{"compound": "cubic BAs", "space_group": "F4̄3m, No. 216", "system": "coherent twin interface on the (111) plane, rotation twin, 3% compression along the plane normal, enthalpy at that constant normal stress", "method": "PBEsol on r²SCAN geometries", "remark": "not checked against measurements", "fault energy per unit area [mJ/m²]": 25.1}
{"compound": "GaAs", "space_group": "F-43m", "system": "antiphase boundary on (110), after sliding sideways from the ideal structure, under 2% tensile biaxial strain in the plane", "method": "r2SCAN", "remark": "not checked against measurements", "fault energy per unit area [mJ/m²]": 455}